Calculations on the recoil ejection of HfCl3 from the surface of chlorinated monoclinic HfO2(-111), with 2.3 terminal Cl and 6.9 bridging Cl per nm² (kick along the outward normal to the group HfCl3 as a whole with ligands that it shared with its neighbours, which has 4 Hf-O and 5 Cl-Hf bonds to the surface and whose Hf lies 2.16 Å below the highest atom, 1.31 nm² cell at 0 K, one trajectory after a recoil of 17.21 eV) with r²SCAN molecular dynamics (remark: may be off, as the trajectory didn't conserve energy well) yield a rise in potential energy 160.53 fs into the simulation of 10.78 eV, a rise in potential energy 199.53 fs into the simulation of 10.81 eV, a rise in potential energy 238.53 fs into the simulation of 10.99 eV, a rise in potential energy 280.53 fs into the simulation of 11.33 eV, a rise in potential energy 325.53 fs into the simulation of 11.69 eV and a rise in potential energy 370.52 fs into the simulation of 11.63 eV. With r²SCAN molecular dynamics, we obtain for one impact of a neutral 25 eV H atom on bare Si(100), with buckled dimers (p(2×2)) (incident along the normal, on a line that passes 1.79 Å from Si at the top and 0.84 Å from Si 1.4 Å below the top, slab at 0 K, depths below the host's highest atom, negative above it) (remark: the pseudopotentials make the closest collision's repulsion too low; one trajectory, not a mean) a rise in potential energy 60.9 fs into the simulation of 4.43 eV.